First-principles data

Q: What does r2SCAN+rVV10 give for Ag3InCl7 [Cm]?
A: The dNN(In–Cl) is 2.43 Å and the dNN(Ag–Cl) is 2.51 Å.

Q: What does r²SCAN give for the cobalt tin sulfide Co2Sn3S3 [R-3, No. 148]?
A: The mean net atomic charge of Co from Bader analysis is 0.10 e, the mean net atomic charge of Sn from Bader analysis is 0.78 e and the mean net atomic charge of S from Bader analysis is -0.85 e.

Q: What does r²SCAN give for intermetallic Zr4Zn3Al [P4/mmm, No. 123]?
A: The ωp is 3.50 eV, the root-mean-square Fermi velocity is 3.94 ×10⁵ m/s, the ρλ is 17.0 ×10⁻¹⁶ Ω m², the lowest free-carrier plasma energy is 3.34 eV, the plasma frequency along the direction where it is highest is 3.58 eV and the best-axis ρλ is 14.5 ×10⁻¹⁶ Ω m².

Q: What does r²SCAN give for intermetallic Hf4Mn3Rh [P2/m, No. 10]?
A: The density of states at the Fermi level with spin-orbit coupling is 0.75 per eV per atom and the SOC-corrected cohesive energy is 5.13 eV per atom.

Q: What does r²SCAN give for intermetallic Sr2Mg3Au6 [R-3c, No. 167]?
A: The unscreened Drude plasma frequency ħω_p is 3.76 eV, the unscreened plasma energy (minimum over polarisation directions) is 3.63 eV, the quasi-static Q_LSPR (−ε1/ε2) at 633 nm is 0.63, the fraction of incident sunlight absorbed by an opaque specimen is 32 %, the daylight transmittance of a 10 nm film is 29 % and the spectral extent of optical hyperbolicity is 0.00 eV.

Q: What does r²SCAN give for intermetallic Mn4Cu2Ga3 [P-6m2, No. 187]?
A: The DOS at the Fermi level is 0.44 per eV per atom.

Q: What does r²SCAN give for intermetallic La2Y2Ag [I4/mmm, No. 139]?
A: The average QTAIM atomic volume of La is 36.7 Å^3, the average QTAIM atomic volume of Y is 24.0 Å^3 and the average QTAIM atomic volume of Ag is 33.8 Å^3.

Q: What does r2SCAN+rVV10 give for the barium tin sulfide BaSnS3 [Pnma, No. 62]?
A: The occupation n_5p per Ba atom is 6.0, the occupied Ba 5p band center relative to the valence band maximum is -11.92 eV, the occupation n_5s per Sn atom is 1.2, the occupied Sn 5s band center relative to the valence band maximum is -7.83 eV, the occupation n_5p per Sn atom is 2.0 and the occupation n_3p per S atom is 4.9.